First-principles data

Formula  Space group  System  Theory  Remark  Result
MoWSSe3  P2/m  selenium-site chlorine (site 3 of 3), 1 of 12 replaced  HSE06+D3(BJ)  -  computed width of the largest electronic gap close to EF 0.721 eV; computed energy separation between the highest filled and lowest empty states 0.000 eV
LaY2ScO6 (lanthanum yttrium scandium oxide)  Cm  -  DFT (PBEsol)  -  formation energy per atom -3.5 eV per atom
Sr-Pd-Al compound SrPd4Al8  C2/m  -  OFR2  -  density of states within about 0.4 eV of the Fermi energy 0.288 states/eV per atom
In-Sn-Bi compound In3SnBi  P21/m  -  hybrid DFT (HSE06)  doubtful  density of states within about 0.2 eV of the Fermi energy 0.273 states/eV per atom
LiFePO4  Cmcm  Ga substituting for Fe, 1 in 4  WC  -  total spin magnetic moment of the cell 11.03 μB; largest local magnetic moment (spin contribution) 3.474 μB
CuThAsO  P4/nmm  -  SG4  without LO-TO splitting  ω_max(Γ) 439 cm⁻¹
Cd2SeTe  P4/nmm  (100) surface, 8.3 Å film  sX-LDA  -  computed electronic band gap 1.4 eV
Hf3Si (hafnium silicide)  Pm-3m  (111) facet, 12.2-Å-thick slab  DFT (PBEsol)  -  vacuum work function 4.2 eV
CsRbMn2Br6 (cesium rubidium manganese bromide)  P-6m2  -  WC  not the ground state  largest local magnetic moment (spin contribution) 4.467 μB; energy of mixing ΔE_mix (reference states: CsMnBr3 and RbMnBr3, both in space group P63/mmc) 0.555 meV/atom
Ru-Rh compound RuRh4  I4/m  (001) facet, 5.7-Å-thick slab  DFT (PBEsol)  -  density of states within about 0.2 eV of the Fermi energy 1.445 states/eV per atom
RhPt2Cu8  C2/m  (001) surface, 11.1 Å film  DFT (PBEsol)  -  vacuum work function 4.7 eV
GaAl4PAs4  Cm  (010) surface, 8.0 Å film  hybrid DFT (HSE06)  -  mean nearest-neighbour distance 2.397 Å; z_max − z_min of the slab's atomic positions 6.513 Å; shortest nearest-neighbor distance 2.324 Å
Ta-Mo compound Ta4Mo  I4/m  (100) facet, 18.2-Å-thick slab  BLYP  doubtful: it includes the strain energy of another functional's geometry  surface energy 2.1 J/m²
NiFeCs2C6N6  Fm-3m  neutral vacant cesium site, supercell size: 32 atoms  DFT (r2SCAN)  -  total spin magnetic moment of the cell 5 μB; largest local magnetic moment (spin contribution) 1.737 μB
HgZn5S6 (mercury zinc sulfide)  P3m1  sulfur-site phosphorus (site 5 of 6), 1 of 24 replaced  BEEF-vdW  doubtful: it includes the strain energy of another functional's geometry  energy of substitution 2.3 eV
Sc2InN  Cmcm  (001) surface, 6.7 Å film  DFT (r2SCAN)  -  mean nearest-neighbour distance 2.384 Å; z_max − z_min of the slab's atomic positions 5.103 Å; shortest nearest-neighbor distance 2.168 Å
Ba4BiP (barium bismuth phosphide)  P4/mmm  neutral vacant bismuth site, supercell size: 24 atoms  HISS  -  density of states within about 0.4 eV of the Fermi energy 0.611 states/eV per atom
Ca-Cu-In compound CaCuIn2  Cmcm  -  MACE-MPA-0 (machine-learned potential)  -  formation energy per atom -0.3 eV per atom
BiNiF6 (bismuth nickel fluoride)  R-3  nickel-site zinc, 1 of 4 replaced  MS0  doubtful  spin polarization around the Fermi energy 24.05 %; total spin magnetic moment of the cell 2.033 μB
AgZnGaS3 (silver zinc gallium sulfide)  Cm  (010) facet, 5.7-Å-thick slab  DFT (PBEsol)  -  E_vac − E_CBM 4.2 eV
Cs3TaO4 (cesium tantalum oxide)  I-42m  (100) facet, 6.1-Å-thick slab  DFT (PBEsol)  -  computed electronic band gap 3.0 eV
Ir2AlInO8 (iridium aluminum indium oxide)  P-1  -  MACE-MPA-0 (machine-learned potential)  -  polycrystalline transverse sound velocity 3.024 km/s; elastic Debye temperature θD 451.2 K
Ca2RuPt3Si4 (calcium ruthenium platinum silicide)  P-4m2  neutral ruthenium-on-platinum antisite defect (5-fold site), 30-atom cell, chemical potentials of the pure elements  hybrid DFT (HSE06)  doubtful: it includes the strain energy of another functional's geometry  ΔEf 1.3 eV
Cu5Ge (copper germanide)  C2/m  -  DFT-LDA  -  density of states within about 0.4 eV of the Fermi energy 0.298 states/eV per atom
Co-Ga-Al compound CoGa2Al6  P31m  neutral vacant gallium site, 54-atom cell, chemical potentials of the pure elements  SevenNet-l3i5 (machine-learned potential)  -  ΔEf 0.9 eV
KTlAu2Te2 (potassium thallium gold telluride)  P-3m1  -  AM05  -  density of states within about 0.4 eV of the Fermi energy 0.065 states/eV per atom
SrGeN2  P21/c  (001) surface, 13.1 Å film  DFT (r2SCAN)  -  VBM depth below vacuum 3.4 eV
YNbSi  P4/nmm  (100) surface, 13.9 Å film  DFT (PBEsol)  -  surface energy 2.0 J/m²
Au4Sn2Sb  P21/m  Ag substituting for Au (7-fold site), 1 in 16  OFR2  -  density of states within about 0.4 eV of the Fermi energy 0.422 states/eV per atom
K7NaO4  Imm2  -  optB88-vdW  -  computed electronic band gap 0.6 eV
FeCoNi4S8 (iron cobalt nickel sulfide)  I-4m2  sulfur-site bismuth (next to 1 Co and 3 Ni), 1 of 16 replaced  hybrid DFT (HSE06)  -  density of states within about 0.4 eV of the Fermi energy 0.335 states/eV per atom
Ta-Nb-W-Ru compound Ta3NbW2Ru2  Pmm2  neutral vacant tantalum site (site 2 of 3), supercell size: 32 atoms  DFT (r2SCAN)  -  mean outward relaxation of the nearest neighbours around the defect 0.001 Å; greatest distance moved by any host atom 0.086 Å